monoclinic (P21/c) Hf0.5Zr0.5O2 with Si on 6.25% of the cation sites, clamped to the polar phase's (001) plane at +3% biaxial strain, in its own lowest orientation, one quasi-random Hf15Zr15Si2O64 cell by HSE06 on r2SCAN+rVV10 geometries (remark: not checked against measurements) -> theoretical bandgap energy (counting any defect levels) 5.43 eV
(Be, Si)-codoped w-GaN with Be on 16.7% and Si on 16.7% of cation sites, zero stress, one Ga<sub>32</sub>Be<sub>8</sub>Si<sub>8</sub>N<sub>48</sub> special quasirandom structure (SQS) by HSE06 (remark: this method missed its lab check) -> theoretical bandgap energy (counting any defect levels) 3.58 eV
polar orthorhombic (Pca21) Hf0.5Zr0.5O2 with Ce on 6.25% of the cation sites, clamped to the polar phase's (111) plane at -3% biaxial strain, in its own lowest orientation, one quasi-random Hf15Zr15Ce2O64 cell by HSE06 on r2SCAN+rVV10 geometries (remark: not checked against measurements) -> theoretical bandgap energy (counting any defect levels) 4.14 eV
Pca2₁ HfO<sub>2</sub>, (011) film, +3% epitaxial strain by r2SCAN (remark: not checked against measurements) -> theoretical bandgap energy 5.05 eV
ZrO<sub>2</sub>, polar orthorhombic Pca21 structure, O sublattice 1.56% vacant with no charge compensation, (001)-oriented film, 0% biaxial strain, Zr<sub>32</sub>O<sub>63</sub> supercell by HSE06 on r2SCAN+rVV10 geometries (remark: not checked against measurements) -> theoretical bandgap energy (counting any defect levels) 2.32 eV
Y-doped antipolar orthorhombic Pbca HfO<sub>2</sub> with 6.25% Y on the cation sites and 1.56% charge-compensating O vacancies on the O sites, zero stress, one Hf<sub>30</sub>Y<sub>2</sub>O<sub>63</sub> special quasirandom structure (SQS) by HSE06 on r2SCAN+rVV10 geometries (remark: not checked against measurements) -> theoretical bandgap energy (counting any defect levels) 5.49 eV
perovskite SrHfO3 with 1 Hf vacancy and 2 O vacancies in 8 formula units, lowest arrangement found, stress-free, space group P1 by HSE06 on r2SCAN+rVV10 geometries (remark: not checked against measurements) -> theoretical bandgap energy 4.43 eV
HfO<sub>2</sub>, polar orthorhombic Pca21 structure, O sublattice 3.12% vacant with no charge compensation, no external stress, supercell composition Hf<sub>32</sub>O<sub>62</sub> by HSE06 on r2SCAN+rVV10 geometries (remark: not checked against measurements) -> theoretical bandgap energy (counting any defect levels) 2.17 eV
rock salt Ga0.75Sc0.25N with O on 6.25% of the anion sites and compensating vacancies on 2.08% of the cation sites, stress-free, one quasi-random Ga35Sc12N45O3 cell by HSE06 on r2SCAN+rVV10 geometries (remark: this method missed its lab check) -> theoretical bandgap energy (counting any defect levels) 3.43 eV
wurtzite-structure GaN alloyed with Sc at 25% cation-site occupancy, Sc atoms filling entire columns along c, no external stress, supercell composition Ga<sub>36</sub>Sc<sub>12</sub>N<sub>48</sub> by LDA (remark: the same calculation in HSE06 missed its lab check) -> theoretical bandgap energy (counting any defect levels) 2.62 eV
polar orthorhombic (Pca21) HfO<sub>2</sub> with Mg on 3.12% of the cation sites and compensating vacancies on 1.56% of the O sites, (111)-oriented film at -3% epitaxial strain, biaxial, one Hf<sub>31</sub>MgO<sub>63</sub> special quasirandom structure, uniform switching through the t-phase by HSE06 on r2SCAN+rVV10 geometries -> theoretical bandgap energy (at the transition state) 5.52 eV
180° DW on (10-10) in wurtzite-type AlN, IDB* (zigzag) inversion domain wall, biaxial strain -3% normal to the polar axis by r2SCAN+rVV10 (remark: not checked against measurements; small changes of the gap are unreliable) -> theoretical bandgap energy (of a single domain, on the supercell's k-mesh) 5.31 eV, theoretical bandgap energy (with the walls, on the supercell's k-mesh) 5.30 eV, ΔE<sub>VBM</sub> relative to a single domain -0.02 eV, conduction band minimum relative to that of a single domain -0.03 eV